[DFT-HSE06] AsAuCa [P-6m2, hexagonal], +4.5% axial strain in the [1-100] direction: theoretical VBM–CBM gap = 0.00 eV
[PET-MAD-S 1.6 (machine-learned potential)] CdHg3Zn2Se6 [P3m1] (remark: without LO-TO splitting): highest optical phonon frequency at Γ = 223 cm^-1
[DFT-r2SCAN] SrGa4Se7 [C2/c]: ρ = 4.489 g/cm³, mean nearest-neighbour distance = 2.444 Å, length of lattice vector a = 17.41 Å, unit-cell edge length b = 11.40 Å, lattice parameter c = 7.144 Å, conventional unit-cell parameter β = 106.4 °
[DFT-HSE06] Ti6LiZn2Sn3 [C2/m]: volume = 17.2 Å³/atom
[DFT-PBEsol] CS2Sc4 [Cmmm, orthorhombic]: theoretical VBM–CBM gap = 0.00 eV
[DFT (LDA)] BaNiPdSi [R3m, rhombohedral]: E_f = -0.56 eV/atom
[r²SCAN+rVV10] ZrAl2Ge [I4/mmm]: E_f = -0.49 eV/atom
[DFT-r2SCAN] BiCaISr [R3m, rhombohedral]: E_f = -1.47 eV/atom
[PET-MAD-S 1.6 (machine-learned potential)] D022 niobium trialuminide: largest normal-mode wavenumber at the simulation cell's Brillouin-zone center = 367.3 cm^-1
[DFT-PBEsol] Au2S4SiZn [Pmn21, orthorhombic], ε_biax = -2.4% in the (001) plane (remark: without LO-TO splitting): highest optical phonon frequency at Γ = 520 cm^-1
[SevenNet-l3i5 (machine-learned potential)] CN3Nb2Ta2 [Pm, monoclinic] (remark: without LO-TO splitting): highest optical phonon frequency at Γ = 660 cm^-1
[SG4] Cd2MgSe4Zn [Amm2, orthorhombic]: volume = 26.2 Å³/atom
[DFT-r2SCAN] Ti3Pd [Pm-3n]: E_f = -0.35 eV/atom
[DFT-r2SCAN] Pd2TiZn3 [P4mm, tetragonal]: E_f = -0.43 eV/atom
[HISS] N2Zn [C2/m, monoclinic], with the lattice vectors of HgN2: theoretical VBM–CBM gap = 0.68 eV
[PET-OMat-S+D3(BJ) (machine-learned potential)] GaInS2 [R3m, rhombohedral], +0.5% axial strain in the [0001] direction (remark: without LO-TO splitting): highest optical phonon frequency at Γ = 330 cm^-1
[DFT-r2SCAN] CdNi4Yb [F-43m, cubic], ε_biax = -3% in the (111) plane (remark: doubtful: two programs disagree under PBEsol): average DOS within approximately ±0.2 eV of the Fermi level = 2.557 states/eV per atom
[DFT-PBEsol] CoGeTi [P-62m, hexagonal], ε_biax = +3.6% in the (0001) plane: net spin moment = 0.19 μB per atom
[DFT-PBEsol] CClO2Pb [C2/m, monoclinic], ε_biax = +2% in the (010) plane: E_strain = 2.832 meV atom⁻¹, mean in-plane normal stress in the tension-positive convention = 1.260 GPa
[MACE-MPA-0 (machine-learned potential)] Br4K2RbTl [P2/m, monoclinic], ε_biax = +1.2% in the (001) plane: E_strain = 0.471 meV atom⁻¹, mean in-plane normal stress in the tension-positive convention = 0.156 GPa
[HSE06+D3] SrO4Br2 [Ccce]: ρ = 4.127 g/cm³, mean nearest-neighbour distance = 1.844 Å, length of lattice vector a = 6.105 Å, unit-cell edge length b = 13.63 Å, lattice parameter c = 6.022 Å, average Br-site bond length (2 nearest neighbors) = 1.714 Å
[DFT-r2SCAN] NiTi3 [P4/mmm, tetragonal]: lowest zone-centre optic mode frequency (negative when imaginary) = 156.8 cm^-1
[DFT-r2SCAN] Cu2HgSe4Si [I-42m, tetragonal]: volume = 22.5 Å³/atom
[AM05] tantalum monoarsenide [I41md, tetragonal], +1.5% axial strain in the [001] direction: E_strain = 2.144 meV atom⁻¹, uniaxial normal stress (compression negative) = 2.493 GPa